Calculated properties

We ran DFT (r2SCAN) on Al11RhLa in C2/m, #12 and found that its elastic constant C44 is 49.4 GPa, its elastic constant C55 is 46.4 GPa, its elastic constant C66 is 59.7 GPa, its elastic constant C15 is 0.0 GPa, its elastic constant C25 is -13.8 GPa and its elastic constant C35 is 7.7 GPa.
We ran r2SCAN+U on WP3O9 in Cc and found that its elastic constant C11 is 99.1 GPa, its elastic constant C12 is 38.1 GPa, its elastic constant C13 is 24.0 GPa, its elastic constant C22 is 105 GPa, its elastic constant C23 is 45.7 GPa and its elastic constant C33 is 64.5 GPa.
We ran DFT (r2SCAN) on La4Pd3Si in Pmm2 and found that its elastic constant C11 is 100 GPa, its elastic constant C12 is 59.6 GPa, its elastic constant C13 is 53.3 GPa, its elastic constant C22 is 85.6 GPa, its elastic constant C23 is 60.0 GPa and its elastic constant C33 is 76.3 GPa.
We ran DFT (r2SCAN) on Ca4Cu2Zn3 in C2/m and found that its elastic constant C11 is 48.3 GPa, its elastic constant C12 is 35.8 GPa, its elastic constant C13 is 26.0 GPa, its elastic constant C22 is 72.1 GPa, its elastic constant C23 is 23.2 GPa and its elastic constant C33 is 58.5 GPa.
We ran r2SCAN+rVV10 on HfBaSe3 in C2/c, #15 (remark: elastically unstable) and found that its elastic constant C44 is -3.9 GPa, its elastic constant C55 is 16.4 GPa, its elastic constant C66 is 20.0 GPa, its elastic constant C15 is -1.2 GPa, its elastic constant C25 is 3.2 GPa and its elastic constant C35 is 6.1 GPa.
When CaNi2P4O14 in P1, #1 is calculated with r2SCAN+U, the elastic constant C45 is 4.8 GPa, the elastic constant C46 is 5.3 GPa and the elastic constant C56 is -4.8 GPa.
When Ba2SiTe4 in P21/m is calculated with r2SCAN+rVV10, the elastic constant C46 is -2.7 GPa.
We ran DFT (r2SCAN) on ordered YPd2Ga0.5Al1.5 in P-4m2, #115 and found that its elastic constant C11 is 146 GPa, its elastic constant C12 is 83.5 GPa, its elastic constant C13 is 114 GPa, its elastic constant C33 is 136 GPa, its elastic constant C44 is 37.3 GPa and its elastic constant C66 is 20.6 GPa.
When Cu2Ni4Y3 in C2/m, #12 is calculated with DFT (r2SCAN), the elastic constant C44 is 46.8 GPa, the elastic constant C55 is 23.9 GPa, the elastic constant C66 is 34.0 GPa, the elastic constant C15 is -8.4 GPa, the elastic constant C25 is 8.9 GPa and the elastic constant C35 is 1.8 GPa.
When ordered Ge0.1875Si0.8125 in P1, #1 is calculated with DFT (r2SCAN), the elastic constant C24 is -6.5 GPa, the elastic constant C25 is 9.0 GPa, the elastic constant C26 is 11.2 GPa, the elastic constant C34 is 9.3 GPa, the elastic constant C35 is 3.6 GPa and the elastic constant C36 is -7.1 GPa.
When Pt2La2Sb in P4/mbm, #127 is calculated with DFT (r2SCAN), the elastic constant C11 is 124 GPa, the elastic constant C12 is 67.5 GPa, the elastic constant C13 is 76.7 GPa, the elastic constant C33 is 140 GPa, the elastic constant C44 is 22.9 GPa and the elastic constant C66 is 33.6 GPa.
When C9H6F3NOS in P21 is calculated with r2SCAN+rVV10, the elastic constant C46 is -2.0 GPa.
We ran DFT (r2SCAN) on Zr2PdSi2 in C2/m and found that its elastic constant C44 is 109 GPa, its elastic constant C55 is 98.5 GPa, its elastic constant C66 is 104 GPa, its elastic constant C15 is 2.2 GPa, its elastic constant C25 is 4.0 GPa and its elastic constant C35 is 5.0 GPa.
When SnY6Te3Se2 in C2/m, #12 is calculated with r2SCAN+rVV10, the elastic constant C11 is 119 GPa, the elastic constant C12 is 35.9 GPa, the elastic constant C13 is 53.2 GPa, the elastic constant C22 is 119 GPa, the elastic constant C23 is 52.5 GPa and the elastic constant C33 is 103 GPa.
We ran DFT (r2SCAN) on Rh2RuYC in P4/mmm, #123 and found that its elastic constant C11 is 359 GPa, its elastic constant C12 is 135 GPa, its elastic constant C13 is 144 GPa, its elastic constant C33 is 404 GPa, its elastic constant C44 is 104 GPa and its elastic constant C66 is 54.7 GPa.
We ran DFT (r2SCAN) on Sc3C4 in P4/mnc and found that its elastic constant C11 is 288 GPa, its elastic constant C12 is 64.9 GPa, its elastic constant C13 is 71.8 GPa, its elastic constant C33 is 289 GPa, its elastic constant C44 is 68.5 GPa and its elastic constant C66 is 112 GPa.
When Al2Sc3Ge4 in C2/m, #12 is calculated with DFT (r2SCAN), the elastic constant C11 is 143 GPa, the elastic constant C12 is 43.8 GPa, the elastic constant C13 is 45.2 GPa, the elastic constant C22 is 158 GPa, the elastic constant C23 is 71.5 GPa and the elastic constant C33 is 125 GPa.
We ran DFT (r2SCAN) on MnDyB4 in Pbam, #55 and found that its elastic constant C44 is 188 GPa, its elastic constant C55 is 188 GPa and its elastic constant C66 is 230 GPa.
We ran DFT (r2SCAN) on Sc6BTe5 in C2/m and found that its elastic constant C46 is 1.5 GPa.
When LaNiPN in P4/nmm is calculated with DFT (r2SCAN), the elastic constant C11 is 257 GPa, the elastic constant C12 is 97.8 GPa, the elastic constant C13 is 99.5 GPa, the elastic constant C33 is 322 GPa, the elastic constant C44 is 92.8 GPa and the elastic constant C66 is 77.1 GPa.
When Mg5Rh4Ga2 in P-1 is calculated with DFT (r2SCAN), the elastic constant C45 is 7.1 GPa, the elastic constant C46 is 4.2 GPa and the elastic constant C56 is -13.2 GPa.
We ran DFT (r2SCAN) on Sc2ZnS4 thiospinel and found that its elastic constant C11 is 119 GPa, its elastic constant C12 is 63.7 GPa and its elastic constant C44 is 45.0 GPa.
We ran r2SCAN+U on BaAg2MnV2O8 in P-3 and found that its elastic constant C15 is 0.1 GPa.
When ZrLaF7 in P21, #4 is calculated with DFT (r2SCAN), the elastic constant C44 is 17.1 GPa, the elastic constant C55 is 16.9 GPa, the elastic constant C66 is 61.2 GPa, the elastic constant C15 is 4.4 GPa, the elastic constant C25 is 7.5 GPa and the elastic constant C35 is -6.8 GPa.
When TiCrAg in P4/nmm is calculated with DFT (r2SCAN), the elastic constant C11 is 230 GPa, the elastic constant C12 is 37.0 GPa, the elastic constant C13 is 77.6 GPa, the elastic constant C33 is 147 GPa, the elastic constant C44 is 67.4 GPa and the elastic constant C66 is 44.0 GPa.
When C26H48Cl2P2Pd in P1 is calculated with r2SCAN+rVV10, the elastic constant C45 is 0.8 GPa, the elastic constant C46 is 0.6 GPa and the elastic constant C56 is -1.0 GPa.
We ran DFT (r2SCAN) on IrRhMnV in Pmmm, #47 and found that its elastic constant C11 is 330 GPa, its elastic constant C12 is 178 GPa, its elastic constant C13 is 173 GPa, its elastic constant C22 is 288 GPa, its elastic constant C23 is 140 GPa and its elastic constant C33 is 289 GPa.
We ran DFT (r2SCAN) on In2AgMg6 in C2/m, #12 and found that its elastic constant C44 is 21.7 GPa, its elastic constant C55 is 16.4 GPa, its elastic constant C66 is 23.6 GPa, its elastic constant C15 is 5.2 GPa, its elastic constant C25 is -3.4 GPa and its elastic constant C35 is -2.2 GPa.
When hexagonal Bi2Ge2Te5 is calculated with r2SCAN+rVV10, the elastic constant C11 is 76.2 GPa, the elastic constant C12 is 20.6 GPa, the elastic constant C13 is 19.6 GPa, the elastic constant C33 is 33.0 GPa, the elastic constant C44 is 25.1 GPa and the elastic constant C14 is -12.4 GPa.
When Sn3ZnIr2Ca2 in Cm, #8 is calculated with DFT (r2SCAN), the elastic constant C46 is 2.2 GPa.
We ran DFT (r2SCAN) on NaMg3(HPO4)2(PO4) in C2/c and found that its elastic constant C46 is 9.5 GPa.
When ZnCo2Hf2 in Immm, #71 is calculated with DFT (r2SCAN), the elastic constant C11 is 218 GPa, the elastic constant C12 is 114 GPa, the elastic constant C13 is 126 GPa, the elastic constant C22 is 271 GPa, the elastic constant C23 is 85.7 GPa and the elastic constant C33 is 251 GPa.